r2SCAN+rVV10 gives a surface Ru atom (bonded to 9 Ru, and to N of the adsorbate; 0.1 Å above the adsorbate-free surface's top heavy atom) beside intact adsorbed HNEt2 on uncovered (0001) face of ruthenium (surface concentration Γ = 0.99 nm⁻²) a shortest Ru–Ru bond length of 2.62 Å, a largest bond length d(Ru–Ru) of 2.73 Å and a r(Ru_surf–N_ads) of 2.24 Å.